1. clean a-HfO2, ligand transfer O* + CF4 → O-CF3* + F*, which hands F to a top Hf atom (originally bonded to 5 O), 1.19 nm² slab cell: HSE06-D3(BJ)//r²SCAN+rVV10 (remark: not checked against measurements; one patch of a glass that a learned potential made) ΔE_ads before reaction (negative if bound) -0.34 eV, energy of reaction, separated reactants to product -2.02 eV, ΔE (separated reactants → product, best site) -2.88 eV
2. OH-terminated α-cristobalite SiO2(101) with 4.9 OH nm⁻² as single silanols, reaction O-Ge(OEt)3* + H2O → O-Ge(OH)(OEt)2* + EtOH (co-reactant's ligand exchange; following O-H* + Ge(OEt)4 → O-Ge(OEt)3* + EtOH; the grafted Ge is bonded to one O of the surface), A_cell = 1.63 nm²: HSE06-D3(BJ)//r²SCAN+rVV10 (remark: not checked against measurements) ΔE_ads of the pre-reaction complex (negative when bound) -0.75 eV, E_rxn (non-interacting reactants to non-interacting products) 0.33 eV, ΔE_rxn (separated reactants → separated products, best site found) 0.15 eV, reaction energy ΔE from non-interacting reactants to adsorbed products, desorption not included -0.51 eV, ΔE for desorption of the volatile product 0.83 eV
3. clean aluminum (111) surface, reaction Ti(NMe2)4 → Ti(NMe2)3* + NMe2* (dissociative adsorption), in-plane supercell area 1.10 nm²: RPBE//r²SCAN+rVV10 (remark: not checked against measurements) adsorption energy of the reactant before it reacts (negative values mean binding) 0.99 eV, product energy referenced to the separated reactants 1.21 eV
4. otherwise H-terminated Ge(001)-(2×1), reaction Si3H8(g) → SiH(SiH3)2* + H* (dissociative adsorption; SiH(SiH3)2 goes to the Ge atom and H to the Sn atom) at the two atoms of one dimer (bare Ge and bare Sn), in-plane supercell area 2.56 nm²: HSE06-D3(BJ)//r²SCAN+rVV10 (remark: not checked against measurements) adsorption energy of the reactant before it reacts (negative values mean binding) -0.86 eV, product energy referenced to the separated reactants -1.95 eV
5. Si(100)-(2×1), with one H on each dimer atom, reaction Si-H* + Al(OiPr)3 → Si-Al(OiPr)2* + iPrOH (ligand exchange on a hydrogen-ended surface), 1.18 nm² cell: RPBE//r²SCAN+rVV10 (remark: not checked against measurements) ΔE_ads of the pre-reaction complex (negative when bound) 0.52 eV, E_rxn (non-interacting reactants to non-interacting products) 0.88 eV, reaction energy ΔE from non-interacting reactants to adsorbed products, desorption not included 0.65 eV, ΔE for desorption of the volatile product 0.23 eV
6. clean ZnS(110) in the B3 (zinc-blende) structure, etch step XeF2(g) → F (on 1 Zn) + XeF (on 1 S) (XeF2 breaking its Xe-F bond), 1.22 nm² slab cell: r²SCAN+rVV10 (remark: not checked against measurements) ΔE_ads before reaction (negative if bound) -0.66 eV, energy of reaction, separated reactants to product -0.57 eV
7. bare anatase TiO2(001), etch step CH3F(g) → CH3 (on 1 O) + F (on 1 Ti), with the surface's Ti-O parted (CH3F breaking its C-F bond), 1.28 nm² cell: ωB97M-V//r²SCAN+rVV10 (remark: not checked against measurements; the surface is metastable, as it has a lower form) ΔE_ads before reaction (negative if bound) -0.76 eV, energy of reaction, separated reactants to product -2.51 eV
8. Ge(111) with a monolayer of H (one on each outermost Ge atom), etch step (*Ge)SiH(OH)2 + H2O(g) → *GeH + SiH(OH)3(g) (H2O breaking the last Si-Ge back bond), A_cell = 1.25 nm²: HSE06-D3(BJ)//r²SCAN+rVV10 with a ωB97M-V cluster correction (remark: not checked against measurements) ΔE_ads prior to reaction (< 0 when bound) -0.39 eV, E_rxn (non-interacting products minus non-interacting reactants) -0.74 eV, adsorbed product complex energy with respect to the isolated reactants -1.01 eV, energy required to desorb the volatile reaction product 0.27 eV
9. amorphous AlF3, ligand transfer F* + Zn(C2H5)2 → C2H5* + ZnF(C2H5), which hands C2H5 to a top Al atom (originally bonded to 5 F), 1.39 nm² slab cell: RPBE//r²SCAN+rVV10 (remark: not checked against measurements; one site of one small amorphous model) ΔE_ads before reaction (negative if bound) 0.28 eV, energy of the separated products relative to the separated reactants 0.66 eV, final-state energy before desorption, relative to the separated reactants 0.85 eV, desorption energy of the gaseous reaction product -0.19 eV
10. (0001) surface of fluorinated α-Al2O3, 10.2 F atoms/nm², ligand transfer F* + CCl4 → Cl* + CFCl3, which hands Cl to a top Al atom (originally bonded to 2 O and 2 F), 1.37 nm² slab cell: rev-vdW-DF2//r²SCAN+rVV10 (remark: not checked against measurements; the starting site has a lower form) ΔE_ads before reaction (negative if bound) -0.28 eV, energy of the separated products relative to the separated reactants 0.04 eV, final-state energy before desorption, relative to the separated reactants -0.20 eV, desorption energy of the gaseous reaction product 0.24 eV
11. H-passivated GaN(000-1), reaction GaCl(g) + H* → GaHCl* (insertion in a surface bond) at a surface N atom, H adatoms at 0.75 per surface atom, 1.05 nm² cell: rev-vdW-DF2//r²SCAN+rVV10 (remark: not checked against measurements) adsorption energy of the reactant before it reacts (negative values mean binding) -1.31 eV, product energy referenced to the separated reactants -0.57 eV
12. otherwise clean GaP(110) surface, reaction PH3(g) + CH3* → PH2* + CH4(g) (exchange with a surface group; the molecule's H atom bonds to the surface group's C atom, and the rest of the molecule stays on the surface) at a surface Ga atom, one P neighbour carrying H, 1.25 nm² slab cell: HSE06-D3(BJ)//r²SCAN+rVV10 (remark: not checked against measurements) ΔE_ads of the pre-reaction complex (negative when bound) -1.08 eV, E_rxn (non-interacting reactants to non-interacting products) -0.76 eV, reaction energy ΔE from non-interacting reactants to adsorbed products, desorption not included -1.04 eV, ΔE for desorption of the volatile product 0.28 eV